Formula, System, Theory, Remark, Result
V_OH defect (one H inside an O vacancy) in a-In-Hf-Zn-O with In:Hf:Zn = 3:1:2, "per-site values, averaged", HISS, a learned potential made the glass; not checked against measurements, "minimum barrier for a single hop converting M–H to hydroxyl, q = +1 1.63 eV; lowest Em for one H jump from metal to metal, charge +1 1.29 eV"
interstitial H2 molecule in a-InGaO with In:Ga = 1:2, averaged over void-adjacent sites, DD-PBE0, a learned potential made the glass; not checked against measurements, minimum activation energy for a single H2 diffusion jump in the 0 charge state 0.91 eV
Cl on O's site in amorphous In-Ga-Zn oxide (In:Ga:Zn = 1:1:4), mean over sites, DFT-r2SCAN, a learned potential made the glass; not checked against measurements; a lower hop is often missed; one hop doesn't show how mobile it is, lowest energy barrier for one Cl jump between sites at charge state +1 1.30 eV
"chlorine interstitial defect in a-In-Ga-O, In/Ga = 1/5", mean over 3 sites with 1 In + 1 Ga around the defect's anion, DFT-HSE06, a learned potential made the glass; not checked against measurements; a lower hop is often missed; one hop doesn't show how mobile it is, lowest energy barrier for one Cl jump between sites at charge state -1 1.05 eV